[r2SCAN on HSE06 geometries] HfO2 (space group Pca21), Ta on Hf's site next to interstitial H, charge -3, spin 1/2, about C1 symmetry, nucleus: O with 3 Hf at 2.04 to 2.61 Å and 1 Ta at 2.11 Å, 2.11 Å from the atom with the most spin (remark: the electron may be partly the host's own; the sign means little, as η is near 1): quadrupole coupling eQVzz/h of ¹⁷O = 1.57 MHz
[r2SCAN on HSE06 geometries] alpha-Al2O3 (space group R-3c), Ca on Al's site next to a vacancy of O, charge +2, spin 1/2, about C1 symmetry, nucleus: O with 3 Al at 1.84 to 1.91 Å and 1 Ca at 2.33 Å, 2.67 Å from the atom with the most spin: quadrupole coupling eQVzz/h of ¹⁷O = 2.80 MHz, net spin on the atom (in its Voronoi cell) = 0.031 electrons